a free-standing (001) film of 6 cation layers cut from polar orthorhombic (Pca21) Hf0.5Zr0.5O2 (polar axis c, Hf and Zr in alternate planes, with 1 × (O replaced by N on the positive face and O replaced by F on the negative face) per 26 Å² cell) was studied in r²SCAN+rVV10 (remark: not checked against measurements), where its ⟨dM–O⟩ for μ_2-O at the positive polar surface equals 1.97 Å, its average Bader charge on O atoms bonded to 2 cations at the positively polarized surface equals -1.23 e, its ⟨dM–O⟩ for μ_4-O at the positive polar surface equals 2.20 Å and its average Bader charge on O atoms bonded to 4 cations at the positively polarized surface equals -1.37 e.